DFT results

bare (-111) surface of monoclinic HfO2, Cl atom (bonded to Si, and to Hf of the surface; one of 2 alike) of intact adsorbed SiCl4, adsorption density 0.76 nm⁻² by HSE06 ΔSCF on r2SCAN+rVV10 geometries (remark: its lab check passed, but had no case like this; at best metastable, as a reacted form is lower) → Cl 2p3/2 binding energy (referenced to the vacuum level of the adsorbate-free surface, calibrated to one measured line) 204.43 eV